Q: What does DFT (PBE) give for a (111) slab of face-centered cubic Co (10.2 Å film)?
A: The density of states within about 0.2 eV of the Fermi level is 1.135 states/eV per atom, the spin polarisation near the Fermi level is -73.77 % and the largest spin moment on one atom is 1.765 μB.

Task: estimate the r2SCAN meta-GGA result for ordered Hf0.8Zr0.2N (Immm, no. 71).
Answer: density of states within about 0.2 eV of the Fermi level 0.288 states/eV per atom

Q: What does PBE+D3(BJ) give for a thin film exposing the (110) face of GaBi (about 11 Å thick, with P for the outermost Bi) (remark: doubtful)?
A: The density of states within about 0.2 eV of the Fermi level is 0.131 states/eV per atom.

Task: estimate the r2SCAN meta-GGA result for α-MoB2.
Answer: density of states within about 0.2 eV of the Fermi level 0.475 states/eV per atom and mean Fermi velocity 6.708 10⁵ m/s

Q: What does DFT (PBE) give for a (11-20) slab of AuAg6 (R-3, no. 148) (7.6 Å film)?
A: The density of states within about 0.2 eV of the Fermi level is 0.250 states/eV per atom.

Task: estimate the DFT (PBE) result for a (11-20) slab of W2CO (P3m1, no. 156) (5.9 Å film).
Answer: density of states within about 0.2 eV of the Fermi level 0.395 states/eV per atom

Task: estimate the DFT (PBE) result for a (110) slab of Heusler Co2FeSi (4.0 Å film) (remark: doubtful).
Answer: density of states within about 0.2 eV of the Fermi level 0.814 states/eV per atom

Task: estimate the WC result for CeB6 (Pm-3m, no. 221) (remark: doubtful).
Answer: density of states within about 0.2 eV of the Fermi level 1.037 states/eV per atom and spin polarisation near the Fermi level 93.39 %

Q: What does DFT (PBE) give for CoNiAl2 (Pmm2, no. 25)?
A: The density of states within about 0.2 eV of the Fermi level is 0.632 states/eV per atom and the mean Fermi velocity is 3.048 10⁵ m/s.

Q: What does DFT (PBEsol) give for a (0001) slab of Sr3CrN3 (P63/m, no. 176) (7.8 Å film) (remark: doubtful: a reported test of magnetic order or of stability may not show what is said of it)?
A: The density of states within about 0.2 eV of the Fermi level is 0.338 states/eV per atom.

Task: estimate the DFT-LDA result for a (11-20) slab of AlB2-type NbB2 (10.8 Å film) (remark: doubtful).
Answer: density of states within about 0.2 eV of the Fermi level 0.328 states/eV per atom

Task: estimate the rev-vdW-DF2 result for a free-standing 2D crystal of Hf2SSeTe2 (Pm, no. 6) (1 layer).
Answer: density of states within about 0.2 eV of the Fermi level 0.177 states/eV per atom

Task: estimate the DFT (PBEsol) result for a thin film exposing the (111) face of CoSi2 (about 9 Å thick).
Answer: density of states within about 0.2 eV of the Fermi level 0.653 states/eV per atom

Q: What does r2SCAN meta-GGA give for a thin film exposing the (111) face of Ni3Pd (about 8 Å thick, with Au for the outermost Ni)?
A: The density of states within about 0.2 eV of the Fermi level is 0.816 states/eV per atom, the spin polarisation near the Fermi level is -60.28 % and the largest spin moment on one atom is 0.853 μB.

Task: estimate the r2SCAN meta-GGA result for a sheet of NiTe (R-3m) (1 layer).
Answer: density of states within about 0.2 eV of the Fermi level 0.765 states/eV per atom

Task: estimate the r2SCAN+rVV10 result for a (100) slab of BaCuRuAs2 (I-4m2, no. 119) (8.3 Å film).
Answer: density of states within about 0.2 eV of the Fermi level 0.569 states/eV per atom

Q: What does DFT-LDA give for a (001) slab of Ti3GaAl2 (P2/m, no. 10) (13.9 Å film)?
A: The density of states within about 0.2 eV of the Fermi level is 1.113 states/eV per atom.

Q: What does DFT (PBEsol) give for a (001) slab of MnFeAl2Sn2 (P-4m2, no. 115) (6.0 Å film)?
A: The density of states within about 0.2 eV of the Fermi level is 0.833 states/eV per atom, the spin polarisation near the Fermi level is -34.16 % and the largest spin moment on one atom is 2.332 μB.

Task: estimate the DFT (PBEsol) result for a (010) slab of CoNiSi2 (Pmc21, no. 26) (5.8 Å film).
Answer: density of states within about 0.2 eV of the Fermi level 0.747 states/eV per atom

Task: estimate the PBE+D3 result for the (11-20) surface of ZnGePAs (R3m) (5.9 Å film).
Answer: density of states within about 0.2 eV of the Fermi level 0.284 states/eV per atom

Q: What does DFT-LDA give for a thin film exposing the (10-10) face of Ru (about 9 Å thick, with Pt for the outermost Ru)?
A: The density of states within about 0.2 eV of the Fermi level is 1.363 states/eV per atom.

Q: What does DFT-LDA give for a (001) slab of B1 TiC (12.9 Å film)?
A: The density of states within about 0.2 eV of the Fermi level is 0.143 states/eV per atom.

Task: estimate the DFT (PBE) result for BaZn2 (Imma, no. 74).
Answer: density of states within about 0.2 eV of the Fermi level 0.669 states/eV per atom

Task: estimate the PBE+D3(BJ) result for a free-standing 2D crystal of NbSnS4 (P2/m, no. 10) (1 layer).
Answer: density of states within about 0.2 eV of the Fermi level 0.461 states/eV per atom